Simulation summary

r2SCAN meta-GGA run on a-InGaZnO4 (cooling rate 270 K/ps), O atom (bonded to 1 In and 2 Ga; 2.29 Å from the defect) at an O vacancy (charge +2; the missing O was bonded to 2 In and 1 Ga; nearest metals Ga at 2.1 Å, In at 2.4 Å, In at 2.8 Å, Ga at 3.5 Å and In at 3.8 Å) (remark: not checked against measurements; a learned potential made the glass; includes a lasting rearrangement of the glass; without the cell's charged background, about 0.2 eV higher per unit of positive charge; with the core hole its sign may differ) finished: initial-state O 1s binding-energy shift (relative to its element's mean in the defect-free film) = 0.57 eV, initial-state O 1s binding-energy shift (relative to the same atom without the defect) = 0.68 eV